When Ge(Si)–Si(N) in beta-silicon nitride (charge +3, Cs symmetry, local vibrational mode: the 3rd highest of 4, mostly of atoms other than the defect's Si, in a phonon gap) is calculated with HSE06 at r2SCAN's lattice (remark: its lab check passed, but had no case like this; may lie within the host's longitudinal optical band), the vibrational frequency in the harmonic approximation is 767 cm^-1.

We ran DFT (r2SCAN) on iridium (Ir) (Fm-3m) (under a constant hydrostatic pressure of 4 GPa, in tension along [111], other stresses relaxed, stress and strain counted from the hydrostatic state) and found that its lowest vibrational frequency of a small supercell strained 5% in tension (rigid translations removed, imaginary shown as negative) is 2.21 THz and its lowest vibrational frequency of a small supercell strained 7.5% in tension (rigid translations removed, imaginary shown as negative) is 0.49 THz.

We ran DFT (r2SCAN) on an O atom (bonded to 1 In and 3 Zn; to 1 In, 1 Ga and 2 Zn without the defect; 3.84 Å from the defect) at an O vacancy (charge 0; the missing O was bonded to 1 In, 1 Ga and 2 Zn; nearest metals Zn at 1.7 Å, In at 1.7 Å, Ga at 2.0 Å, Zn at 2.4 Å and Zn at 3.5 Å) in amorphous mixed oxide of indium, gallium and zinc in the atomic proportions 2:1:3 (remark: such values missed their lab check; a learned potential made the glass; it may ionize in a larger cell; includes a lasting rearrangement of the glass; the sign means little, as η is near 1) and found that its ¹⁷O quadrupolar coupling constant C_Q is 1.47 MHz and its η (EFG) is 0.93.

When wurtzite AlN with La on 8.33% of the cation sites ((0001) film at -2% biaxial strain, one quasi-random Al44La4N48 cell) is calculated with r2SCAN+rVV10, the effective number of nearest neighbors of Al is 4.0, the mean bond length around Al is 1.886 Å, the effective number of nearest neighbors of La is 4.0, the mean bond length around La is 2.290 Å, the effective number of nearest neighbors of N is 3.7 and the mean bond length around N is 1.890 Å.

When the B step (close-packed, with a triangular microfacet) on the (111) surface of NiSi2 (fluorite structure, unreconstructed, terrace ending in a whole Si-Ni-Si layer, one layer high, from the vicinal (110) surface with terraces 4.4 Å wide, second lowest-energy edge termination in PBEsol at midway chemical potentials, whose least coordinated atom is Ni with 4 neighbours, with 1 fewer Si atom per period than the crystal and its terraces would have, for the Ni atom with 7 neighbours within 2.80 Å) is calculated with DFT (PBEsol), the displacement Δz from the ideal bulk site along the outward normal of the vicinal surface is -0.05 Å, the mean bond strain with respect to the bulk crystal is -1.1 % and the εd − EF (occupied states only) is -3.22 eV.

We ran DFT (r2SCAN) on amorphous Al60Ti40 (without spin) (remark: not checked against measurements; a learned potential made the glass; rough, from one cell) and found that its bulk modulus is 110 GPa.

We ran HSE06 ΔSCF on r2SCAN+rVV10 geometries on a Zr atom (bonded to 4 O) of gaseous tetraisopropoxozirconium (Zr(OiPr)4) (isolated molecule) (remark: its lab check passed, but lacked some of these elements; less sure for a transition metal in a compound) and found that its Zr 3d5/2 XPS peak shift in binding energy, referenced to Zr with 4 bonded Cl neighbours in ZrCl₄ vapour is -2.71 eV.

When a single gas-phase pair of neutral Ti and Xe atoms (lowest electronic state found, head-on collision, by centre-of-mass energy) is calculated with scalar-relativistic ωB97M-V (remark: not checked against measurements), the distance of closest approach at 1 eV is 2.543 Å, the distance of closest approach at 3 eV is 2.171 Å, the distance of closest approach at 10 eV is 1.819 Å, the distance of closest approach at 30 eV is 1.504 Å, the distance of closest approach at 100 eV is 1.162 Å and the distance of closest approach at 300 eV is 0.879 Å.

When tetragonal P42/nmc Hf₀.₅Zr₀.₅O₂ with Sb substituting 18.8% of the cation sites and charge-compensating vacancies on 4.69% of the O sites (stress-free, one quasi-random Hf13Zr13Sb6O61 cell) is calculated with r2SCAN+rVV10 (remark: the tetragonal cell is distorted, and is tetragonal only on average), the volume per cation site is 34.28 Å3.

When W(CO)6 adsorbed on a full inhibitor layer of (dimethylamino)trimethylsilane (bound by SiMe3(NMe2) + H* → SiC3H9* + C2H7N; 2.8 per nm²), less one molecule per cell, on non-crystalline SiO₂ with 4.1 surface OH groups per square nanometer (1.45 nm² cell, gas at 10 Pa) is calculated with transition-state theory on HSE06-D3(BJ)//r2SCAN+rVV10 (remark: not checked against measurements; one patch of a glass that a learned potential made; the slab has a lower form; with estimated vibrations), the log10 of the equilibrium fractional coverage by the intact molecule at 250 °C, ignoring reactions is -6.7.

We ran r2SCAN+rVV10 on wurtzite-type Al₀.₇₅Sc₀.₂₅N with magnesium substituted on 8.33% and zirconium on 8.33% of the cation sites (stress-free, one quasi-random Al28Sc12Zr4Mg4N48 cell) and found that its average Born effective charge of Al perpendicular to the c axis is 2.64 e, its mean Born dynamical charge of Al along [0001] or [001] (c axis) is 2.77 e, its average Born effective charge of Zr perpendicular to the c axis is 3.84 e, its mean Born dynamical charge of Zr along [0001] or [001] (c axis) is 4.26 e, its average Born effective charge of Sc perpendicular to the c axis is 3.01 e and its mean Born dynamical charge of Sc along [0001] or [001] (c axis) is 3.31 e.

When the etch step (*Si)2(*SiH)SiH + H(g) → (*Si)2SiH2 + *SiH• (H• breaking the Si-Si dimer bond; biaxially strained by -2%) on silicon (100) surface in the 2×1 reconstruction with one hydrogen atom at each end of every dimer (1.14 nm² cell) is calculated with r2SCAN+rVV10, the dipole change Δμ per cell along the outward surface normal (adsorbed-product state minus starting surface) is 0.00 e Å.

When Ta(NH₃)Cl₅_ads → Ta(HCl)(NH₂)Cl₄_ads on TaN(10-11) (ε phase, N surface termination) is calculated with harmonic transition-state theory on rev-vdW-DF2 (remark: this method missed its lab check on barriers; only an estimate, as no saddle converged), the base-10 logarithm of the forward reaction rate constant in s⁻¹ at 200 °C is -16.0, the base-10 logarithm of the forward reaction rate constant in s⁻¹ at 300 °C is -10.4, the base-10 logarithm of the forward reaction rate constant in s⁻¹ at 400 °C is -6.5 and the 300 °C reverse rate constant, log10(k/s⁻¹) is 13.1.

We ran ωB97M-V//ωB97X-D3(BJ) on the gas-phase dissociative ionization e⁻ + RuI2(CO) → RuI2 + CO⁺ + 2 e⁻ (remark: not checked against measurements) and found that its reaction threshold energy from thermochemistry at 0 K is 15.60 eV.

When the gas-phase dissociation ZnMe2(PMe3) → ZnMe(PMe3) + CH3 is calculated with PBE0-D3(BJ)//ωB97X-D3(BJ) (remark: not checked against measurements), the bond dissociation energy (BDE) at 0 K is 3.02 eV.

When polar orthorhombic HfO₂ (space group 29) with cation-site Sm at 6.25% and compensating O vacancies on 1.56% of the O sublattice (stress-free, one quasi-random Hf30Sm2O63 cell, uniform polarization reversal with the polar and spacer layers swapping roles) is calculated with r2SCAN+rVV10 (remark: not checked against measurements), the energy difference between the reversed and initial states at fixed dopant positions is 21.3 meV per formula unit and the Psp (half the switching charge along c) is 48.6 μC/cm².

When a free-standing (100) film of 6 cation layers cut from monoclinic (P21/c) HfO2 (with 2 × (O added as a peroxide) on each face per 27 Å² cell) is calculated with r2SCAN+rVV10 (remark: not checked against measurements), the mean interplanar spacing of cation planes 1 and 2 over both film surfaces, indexed from each surface inwards is 2.294 Å, the mean interplanar spacing of cation planes 2 and 3 over both film surfaces, indexed from each surface inwards is 2.784 Å and the mean interplanar spacing of cation planes 3 and 4 over both film surfaces, indexed from each surface inwards is 2.244 Å.

We ran rev-vdW-DF2//r2SCAN+rVV10 on tetrakis(ethylmethylamido)hafnium adsorbed on clean (100) surface of copper (1.01 nm² cell) (remark: this method missed its lab check on desorption; crowded by its periodic images) and found that its adsorption energy of the intact molecule, negative when bound is -1.56 eV.

We ran DFT (r2SCAN) on Hᵢ–Hᵢ in wurtzite gallium nitride (P6₃mc) (charge 0, C3v symmetry, atom: the other of the defect's two H, with 1 H as neighbours) and found that its on-site force constant along the stiffest axis (all other atoms fixed) is 38.5 eV/Å², its intermediate principal value of the onsite force-constant tensor Φii (all other atoms clamped) is 1.89 eV/Å², its self-force constant along the softest principal axis with the rest of the lattice frozen is 1.86 eV/Å² and its EZP(H) − EZP(D) in the harmonic approximation is 71 meV.

We ran r2SCAN+rVV10 on near-interface trivalent silicon (two Si back bonds, one O back bond), SiO₂ on Si(001) (1.2 Å into the Si from interface 1, total charge 0, reaction: Si• + H2S → Si-SH + H) (remark: one path at one site in one model; the bonds that change differ from those named; the released atom ends up bonded, not free; not checked against measurements) and found that its TS energy referenced to the separated reactants, neutral dangling bond and gas-phase H₂S is 0.01 eV and its formation energy of the final state from the neutral dangling bond and gas-phase H₂S is -1.02 eV.

When loss of Cl⁺ from gas-phase SiCl₂⁺ leaving neutral SiCl is calculated with ωB97M-V//ωB97X-D3(BJ) (remark: not checked against measurements), the energy of dissociation at 0 K is 7.90 eV.

We ran r2SCAN ΔSCF on r2SCAN+rVV10 geometries on a Cl atom (bonded to 3 Mo of the surface; one of 2 alike) of reacted SiCl2 (split into Si (on Mo) and 2 × Cl (on Mo)) on pristine molybdenum (110) substrate (coverage 0.89 per nm²) (remark: not checked against measurements; other products may be lower) and found that its ΔBE(Cl 2p3/2) vs. Cl bonded to Si in SiCl₂(g) (adsorbate-free surface work function Φ added) is -2.18 eV, its initial-state term of ΔEB(Cl 2p3/2) relative to Cl attached to Si in SiCl₂ gas, after adding the work function Φ of the adsorbate-free surface is 0.87 eV and its Cl 2p3/2 final-state shift (screening part only) vs. Si-bonded Cl in SiCl₂(g), after adding the adsorbate-free surface work function is -3.05 eV.

When wurtzite ZnO with Mg on 66.7% of the cation sites ((0001) film at -3% biaxial strain, one quasi-random Mg32Zn16O48 cell, single domain) is calculated with r2SCAN+rVV10 (remark: not checked against measurements), the stiffness matrix element C11 is 220 GPa, the stiffness matrix element C12 is 129 GPa, the stiffness matrix element C13 is 107 GPa, the stiffness matrix element C33 is 240 GPa and the stiffness matrix element C44 is 39 GPa.

When the first transition state in the aqueous cleavage of the Si-Si bond of SiH(OH)-SiH2 in the ring SiH(OH)(SiH2)4 (a cluster model of amorphous silicon) by F⁻ (3 further explicit waters, etchant at 1 mol/L, associative path; at this point: Si-F forms) is calculated with B3LYP-D4/C-PCM, the Si–Si distance to the leaving group is 2.359 Å, the imaginary frequency (absolute value) is 32 cm^-1, the length of the partially formed Si-F bond is 2.022 Å and the entering group–reaction centre–leaving group angle is 87 deg.

When the gas-phase dissociation ZrF4(NH3)⁺ (in loosely held pieces) → ZrF4⁺ + NH3 is calculated with ωB97M-V//ωB97X-D3(BJ) (remark: not checked against measurements), the energy of dissociation at 0 K is 4.34 eV.

We ran transition-state theory on optB88-vdW//r2SCAN+rVV10 on MoOF4 adsorbed on a full inhibitor layer of aniline (bound by aniline → C6H6N* + ½ H2; 2.0 per nm²) on clean (110) surface of tungsten (1.48 nm² cell, gas at 10 Pa) (remark: not checked against measurements; with estimated vibrations) and found that its log10 of the equilibrium fractional coverage by the intact molecule at 400 °C, ignoring reactions is 0.0.

When interstitial B at the metastable form of the coincidence interface of IrAl(110) with O-terminated α-quartz SiO2(0001) (one solute atom per 1.27 nm², matched at 10:6 surface cells, rotated by 0°, SiO2 strained by 1.4% and -0.6%) is calculated with DFT (PBEsol) (remark: not checked against measurements; an idealized interface, with no sites tried inside the SiO2; the partner has distorted; the clean interface may be only metastable), the most negative segregation energy from an interstitial site in bulk IrAl (negative if segregation is favoured) is -5.44 eV.

We ran B2GP-PLYP-D3(BJ)//ωB97X-D3(BJ) on the gas-phase electron–SiFClBr₂ collision process yielding the SiFBr₂⁺ fragment ion, a neutral Cl atom and 2 free electrons (remark: not checked against measurements) and found that its reaction threshold energy from thermochemistry at 0 K is 12.49 eV.

When HCl-induced Ge-Ge bond breaking in Ge(GeH₃)(OH)₂-GeH₃ (a germanium cluster model) in water (3 further explicit waters, etchant at 1 mol/L, its parts already together, direct path with no adduct) is calculated with LC-ωPBE-D3(BJ)/SMD//B3LYP-D4 (remark: this method missed its lab check; in ωB97M-V/SMD it lies below a neighboring minimum, so is no barrier from that side), the G(TS2, 2 H transfers) − G(separated reactants) at 25 °C is 128.5 kJ/mol.

When interstitial O at the coincidence interface of Al-terminated θ-CuAl2(001) with TiN(001) (one solute atom per 0.72 nm², matched at 1:4 surface cells, rotated by 0°, TiN strained by 0.3% and 0.3%) is calculated with DFT (r2SCAN) (remark: not checked against measurements; an idealized interface, with no sites tried inside the TiN), the most negative segregation energy from an interstitial site in bulk CuAl₂ (negative if segregation is favoured) is -0.26 eV.

We ran transition-state theory on r2SCAN+rVV10 on the reaction Ru(tmm)(CO)3 → Ru(tmm)(CO)2* + CO* (Ru(tmm)(CO)3 = tricarbonyl(trimethylenemethane)ruthenium) at a full inhibitor layer of aniline (bound by aniline → C6H6N* + ½ H2; 4.5 per nm²), less one molecule per cell, on bare TiN(100) (1.78 nm² cell, gas at 10 Pa) (remark: not checked against measurements; from a constrained structure, not a true saddle; the product can fall back, so it assumes a further step that takes 1 s; with estimated vibrations) and found that its log10(r_net / s⁻¹) per site at 150 °C, competing reactions neglected is -14.8, its log10(r_net / s⁻¹) per site at 250 °C, competing reactions neglected is -14.6 and its log10(r_net / s⁻¹) per site at 350 °C, competing reactions neglected is -14.4.

When the gas-phase reaction [InMe2F]2 → 2 InMe2F is calculated with ωB97M(2)//PBE0-D3(BJ), the dissociation enthalpy (T = 298 K) is 192.8 kJ/mol.